Calculated properties

Q: What does PBEsol+DMFT give for tetragonal NiSn₂ intermetallic (I4/mcm)?
A: The largest local d moment surviving at long times in the paramagnet is 0.039 Bohr magnetons, the largest equal-time local magnetic moment of any d shell is 0.949 Bohr magnetons and the quasi-particle mass in units of the bare band mass is 1.152.